| Formula | Space group | Theory | Width of hyperbolic range [eV] | Mean interband ε2 from 800 to 2500 nm |
|---|---|---|---|---|
| GaNi2Ti2 | P42/mnm | r²SCAN | 0.00 | 41 |
| BiPt4Sr2As3 | P-4m2 | r²SCAN | 0.00 | 31 |
| MnW8 | I4/mmm | r²SCAN | 0.00 | 51 |
| Zn2AuCa | Cmcm | r²SCAN | 0.00 | 55 |